rhombohedral Y4TeSe2 in R-3m, neutral Se self-interstitial (Se_i), cell size N_atoms = 28 by r2SCAN meta-GGA => largest shift of a host atom 0.152 Å
orthorhombic Nb2WRuO8 in Cmmm by DFT (PBEsol) => calculated band gap 0.00 eV
trigonal RbGaPH in P3m1, neutral vacant Rb site (Va_Rb), 36-atom supercell, referenced to the pure elements by DFT (PBEsol) => formation energy 2.17 eV
orthorhombic Co2Pt(100) surface in Pnma, slab thickness = 10.3 Å by mBEEF => magnetic moment 1.44 μB/atom